Simulation summary

[HSE] tetragonal Ba2Zn(101) in I4/mcm, 13.7 Å film (remark: doubtful: it includes the strain energy of another functional's geometry): γ_surf = 0.37 J/m^2
[HISS] Rb2LiAlH6 in Fm-3m, (110) surface, 11.3 Å film: E_vac − E_CBM = 1.65 eV
[r²SCAN] Ba3RuPd4Au4 in P2: cell volume per atom = 21.4 A^3/atom
[BEEF-vdW] tetragonal MgScPd6 in P4/mmm, neutral Pd-on-Mg antisite, 32-atom cell, from the pure elements (remark: doubtful: it includes the strain energy of another functional's geometry): formation enthalpy = 1.72 eV
[r2SCAN-L] tetragonal Y4P3Se in I4/mmm, Y-site Hf (next to 5 P and 1 Se), 1 in 16: N(E) within ~0.4 eV of EF = 0.257 states/eV per atom
[PET-OMat-S (machine-learned potential)] orthorhombic Zr2CrN3 in Immm: formation energy = -1.29 eV/atom
[DFT-LDA] Co3PtPd in R3m: net spin moment = 1.16 μ_B/atom
[r²SCAN] Ta7Mo, (100)-oriented slab, about 9 Å thick ({110} on the underlying cubic axes): electron work function = 4.88 eV
[PET-MAD-S 1.6 (machine-learned potential)] tetragonal Ba4BiSe2 in I41/amd, neutral vacant Se site, 28-atom cell, from the pure elements: formation enthalpy = 4.49 eV
[GGA-PBEsol] orthorhombic NaAlP2S6 in Fdd2, neutral vacant Al site, 40-atom cell: total spin moment ms of the cell = 1 Bohr magnetons, largest local spin magnetic moment μ_spin = 0.151 Bohr magnetons
[GGA-PBEsol] Hf2Zr2C3 in P-1, (001) surface, 11.2 Å film: calculated electronic band gap = 0.00 eV
[optPBE-vdW] tetragonal Mg2TiPd9 in P4/mmm: N(E) within ~0.4 eV of EF = 0.860 states/eV per atom
[HSE] tetragonal AgAl8(001) in I4/mmm, 8.0 Å film: calculated electronic band gap = 0.00 eV
[Hartree-Fock] monoclinic PtGeS2Se in C2/m, S-site P (2-fold site), 8.33% P: total spin moment ms of the cell = 1 Bohr magnetons, largest local spin magnetic moment μ_spin = 0.421 Bohr magnetons
[HSE] tetragonal BFN (Ba2FeNbO6) in P4/mmm, Nb-site Ta, 1 in 4 (remark: not the ground state): N(E) within ~0.4 eV of EF = 0.016 states/eV per atom, total spin moment ms of the cell = 19.99 Bohr magnetons, largest local spin magnetic moment μ_spin = 4.190 Bohr magnetons
[r²SCAN] Si2Se, Se-site S in a sheet, 1 in 16: substitution energy = -0.27 eV